Crystal	Symmetry	Case	Method	Remark	Result
HgYCsSe3	Cmcm	-	PBEsol	-	hole mass (harmonic mean over directions) 0.396 m_e
LaH2Cl	P6/mmm	-	r2SCAN	doubtful	hole mass (harmonic mean over directions) 0.370 m_e
TlO4Cl	F-43m	(001) plane strained biaxially by +1.5%	PBE	doubtful	hole mass (harmonic mean over directions) 3.574 m_e
GeSi2O6	C222	-	PBEsol	doubtful	hole mass (harmonic mean over directions) 3.106 m_e
TaLaO4	Cmmm	-	WC	-	hole mass (harmonic mean over directions) 1.261 m_e
ordered CdSe0.2Te0.8	I-4	uniaxially strained by +1.5% along [110]	LDA	-	hole mass (harmonic mean over directions) 0.114 m_e; energy relative to the unstrained cell 0.759 meV/atom; uniaxial stress, positive in tension 0.505 GPa
ordered Sn0.2Ge0.8Te	Cm	+2.4% biaxial strain parallel to (001), zero out-of-plane strain	r2SCAN	-	hole mass (harmonic mean over directions) 0.223 m_e; mean in-plane stress, positive in tension 2.228 GPa
ordered Ba0.5Ca0.5HfO3	P4/mmm	-	r2SCAN	doubtful	hole mass (harmonic mean over directions) 1.320 m_e
ordered SrHf0.5Zr0.5O3	Pmm2	pressurized to 6 GPa	r2SCAN	doubtful	hole mass (harmonic mean over directions) 1.235 m_e
ordered In1.5Al0.5O3	R32	R3 ordered phase, 38% dissimilar pairs	PBEsol	doubtful	hole mass (harmonic mean over directions) 3.382 m_e
Ba3TiO5	I4/mcm	+1% biaxial strain in the (110) plane	vdW-DF2	doubtful	hole mass (harmonic mean over directions) 1.351 m_e
Ti2CaPbO6	Pmm2	-	PBEsol	doubtful	hole mass (harmonic mean over directions) 1.385 m_e
ordered Zr0.25Ti0.75O2	Cm	+2.4% biaxial strain parallel to (100), zero out-of-plane strain	GFN1-xTB (tight binding)	-	hole mass (harmonic mean over directions) 3.467 m_e; energy relative to the unstrained cell 10.83 meV/atom; mean in-plane stress, positive in tension 5.937 GPa
InYSc2O6	R3	+1.5% biaxial strain parallel to (0001), zero out-of-plane strain	r2SCAN	doubtful	hole mass (harmonic mean over directions) 1.421 m_e
hexagonal La2O2S	-	+2.4% biaxial strain parallel to (10-10), zero out-of-plane strain	PBEsol	-	hole mass (harmonic mean over directions) 1.402 m_e; energy relative to the unstrained cell 15.27 meV/atom; mean in-plane stress, positive in tension 5.214 GPa
ordered Sn0.25Ge0.25Si0.5O2	C2	(100) plane strained biaxially by +1.2%	LDA	doubtful: it relaxed to a cell whose proportions differ from the given one's by over 8%	hole mass (harmonic mean over directions) 2.847 m_e; energy relative to the unstrained cell 0.422 meV/atom; mean in-plane stress, positive in tension 0.422 GPa
Al2Ga3InAs6	P3m1	-	r2SCAN	-	hole mass (harmonic mean over directions) 0.220 m_e
LiCs2SbI6	Fm-3m	-	PBEsol	-	hole mass (harmonic mean over directions) 0.876 m_e
Cd3ZnSe4	P21	-	PBE	-	hole mass (harmonic mean over directions) 0.215 m_e
VCaAsO6	Cm	-	r2SCAN	doubtful	hole mass (harmonic mean over directions) 6.406 m_e
matlockite-type SrFBr	-	uniaxial ε_[110] = -3%, ε_⊥ = 0	r2SCAN	doubtful	hole mass (harmonic mean over directions) 1.193 m_e
ordered Mg0.5Cd0.25Zn0.25O	Pm	[001]–[010] shear strain: +3.38%	mBJ	doubtful	hole mass (harmonic mean over directions) 1.433 m_e
ordered Hf0.5Zr0.5O2	P-4m2	-	PBE	doubtful	hole mass (harmonic mean over directions) 1.547 m_e
cubic perovskite AlLaO3	-	-	PBEsol	doubtful	hole mass (harmonic mean over directions) 0.901 m_e